* monoclinic Ca2HgBr6 (No. 12), two-dimensional (2D) nanosheet, 1 layer: HSE12s+SOC me* 0.76 m_0
* monoclinic ZrSSe (No. 10), two-dimensional (2D) nanosheet, 3 layers: rVV10 me* 0.40 m_0